{"formula": "hydrogen-free a-SiOC containing 9 at.% carbon (Si42C10O64 cell)", "case": "one H2O molecule, at one cell's lowest site, centred 2.31 Å from the nearest atom of the undisturbed glass, closest contact H to O 1.82 Å", "xc": "r²SCAN+rVV10", "remark": "not checked against measurements; the glass is a bond-switching model; for the intact gas, which may also react with the glass", "insertion energy (from the gas phase, negative when bound) [eV]": -0.82, "ZPE term in the dissolution energy [eV]": 0.14}
{"formula": "HgIn", "sg": "R-3m", "case": "r2SCAN structure", "xc": "r2SCAN", "Fermi velocity averaged over the Fermi surface [×10⁵ m/s]": 14.5}
{"formula": "gas-phase dissociative ionization e⁻ + SiH3(Me-amd) → SiH2(Me-amd) + H⁺ + 2 e⁻", "case": "Me-amd: N,N'-dimethylacetamidinato", "xc": "r²SCAN-D4//ωB97X-D3(BJ)", "remark": "not checked against measurements", "minimum energy thermochemically required for the reaction at 0 K [eV]": 17.27}
{"formula": "HfCp(NMe2)3 adsorbed on 4H-SiC(0001), with one H on each top Si atom", "case": "coverage 1.02 per nm², intact", "xc": "r²SCAN+rVV10", "shortest nonbonded H···H distance between adsorbate and surface [Å]": 2.25, "largest change in d(Hf–C) from the free to the adsorbed molecule [Å]": -0.049, "largest change in d(Hf–N) from the free to the adsorbed molecule [Å]": 0.021}